Simulation summary

crystal, space group, system, functional, result
Ge2TeI2, R3m, -, r²SCAN, electronic permittivity 11.49
Pb₂ThO₄, I4/mmm, -, DD-r²SCANH with spin-orbit coupling, calculated band gap 3.2 eV
Dy₃Hg₃Sn₂, Cmcm, -, "PBEsol, Reuss's bound at 300 K", Reuss bulk modulus at 300 K by PBEsol 71.4 GPa
Cs₂Zr₂O₅, C2/m, gap: G0W0, G₀W₀@r²SCAN, "calculated least direct gap by G0W0, before the exciton 6.22 eV"